Computed values

Within vdW-DF-cx, a (001)-oriented film of SrPd₅Bi₂ (roughly 12 angstroms thick, using the ordered phase's crystallographic axes) is found to have a work function of 4.3 eV.

Ga on the Sn site in tetragonal Cs₂SnCl₂At₂ (I4/mmm, #139) (1 out of 5) was studied in LDA (remark: doubtful), where its net spin moment of the cell equals 0.500 μB and its largest spin moment on one atom equals 0.166 μB.

Within r²SCAN, an ultrathin sheet of monoclinic Sn₃Ge₂Se₁₀ (C2/m, #12) (layer count 1) is found to have an ionization energy of 6.1 eV.

A neutral Li vacancy (site 2 of 3) in Li5IrO4 (C2/m) (30-atom cell) was studied in HSE06, where its net spin moment of the cell equals 7 μB and its largest spin moment on one atom equals 1.620 μB.

the tetragonal NbNi₈(100) surface (I4/mmm, #139) (11.2 Å thick film) was studied in PBEsol, where its surface energy equals 2.8 J/m².

hexagonal SnGe₅ (P6₃mc, #186) was studied in HSE06, where its theoretical gap between filled and empty levels equals 0.047 eV.

Within r²SCAN+SOC, orthorhombic HfTi₃Ga₂ (Pmc2₁, #26) (remark: doubtful: it includes the strain energy of another functional's geometry) is found to have a formation energy of -0.4 eV per atom.

Neutral interstitial Ge in monoclinic Ge₅Si₇ (P2, #3) (supercell size: 48 atoms, chemical potential limit: Ge-rich) was studied in AM05 (remark: doubtful: it includes the strain energy of another functional's geometry), where its formation energy equals 3.4 eV.

Within PBEsol, orthorhombic Mg₅Sb (Cmmm, #65) is found to have a formation energy of -0.1 eV per atom.

Within LDA, Se on the Te site in rhombohedral NiTe (R3m, #160) (1 out of 15) (remark: doubtful: it includes the strain energy of another functional's geometry) is found to have a substitution energy of -0.1 eV.

Within MS-B86bl, an ultrathin sheet of monoclinic Sb₆S₄Te₅ (C2/m, #12) (layer count 1) is found to have an electron affinity of 4.5 eV.

Within vdW-DF-cx, a neutral vacant F site (site 2 of 2) in monoclinic SnI₂O₆F₂ (P2₁, #4) (supercell of 44 atoms) is found to have a net spin moment of the cell of 1 μB and a largest spin moment on one atom of 0.413 μB.